formula  case  functional  remark  result
a-SiO$_2$ (4.1 OH/nm²)  (cyclopentadienyl)tris(dimethylamido)hafnium adsorbed on a full inhibitor layer of butylphosphonic acid (bound by BuPO3H2 + OH* → PC4H10O3* + H2O; 3.4 per nm²), less one molecule per cell,, 1.45 nm² surface unit cell  r2SCAN+rVV10  not checked against measurements; one patch of a glass that a learned potential made; the slab has a lower form  energy change on adsorption of the intact molecule (negative if bound) -1.03 eV
N-doped amorphous In-Ga-O (one N_O, In:Ga = 3:1)  threefold O site in the pristine host, with Ga at 1.82 Å and In at 2.23 and 2.24 Å  HSE06  a learned potential made the glass; not checked against measurements, and a related check on crystals missed; one site in one model  ΔE for filling V_O with ½N$_2$ (q = 0 → -1, E$_F$ = E$_{CBM}$, negative if favorable) 0.52 eV; ΔE for filling V_O with ½N$_2$ (q = +2 → -1, E$_F$ = E$_{CBM}$, negative if favorable) 0.39 eV
sinoite (Si$_2$N$_2$O)  point defect $\mathrm{Fe_{Si}}$, charge +1, spin 3/2, about C1 symmetry, nucleus: Si with 1 O at 1.61 Å and 3 N at 1.71 to 1.76 Å, 3.14 Å from the atom with the most spin  r2SCAN on HSE06 geometries  the ground state is unsure; the isotropic part lacks core polarization  isotropic ²⁹Si hyperfine parameter A$_{iso}$ -7.22 MHz; ²⁹Si dipolar hyperfine coupling T (A∥ = a$_{iso}$ + 2T) -0.80 MHz
gas-phase DI channel e⁻ + WCl$_3$ → 2e⁻ + WCl$_2$⁺ + Cl  -  PBE0-D3(BJ)//ωB97X-D3(BJ)  not checked against measurements  thermodynamic threshold (T = 0 K) 12.45 eV
the second intermediate in the aqueous cleavage of the Si-Si bond of Si(OH)3-SiH3 (a cluster model of silicon) by HO2⁻ (keeping its O-O bond)  3 further explicit waters, etchant at 1 mol/L, associative path; at this point: with the bond broken and a new group on the center  B3LYP-D4/C-PCM  -  interatomic distance r(Si-Si) for the bond to the departing group 4.134 Å
gas-phase ion-pair formation e⁻ + SeH(SMe) → SeH⁻ + SMe⁺ + e⁻  -  CCSD(T)//ωB97X-D3(BJ)  not checked against measurements  thermodynamic threshold (T = 0 K) 9.39 eV
tetragonal P42/nmc ZrO$_2$ with Cd substituting 9.38% of the cation sites and charge-compensating vacancies on 4.69% of the O sites  stress-free, Zr$_{29}$Cd$_3$O$_{61}$ SQS supercell, one configuration  r2SCAN+rVV10  the tetragonal cell is distorted, and is tetragonal only on average  Q$_{Bader}$(Cd), mean 1.35 e; Q$_{Bader}$(Zr), mean 2.69 e; Q$_{Bader}$(O), mean -1.34 e
gas-phase dissociative electron attachment e⁻ + ZrCl(OMe)3 → ZrCl(OMe)2⁻ + OCH3  -  ωB97M-V//ωB97X-D3(BJ)  not checked against measurements  thermodynamic threshold (T = 0 K) 4.28 eV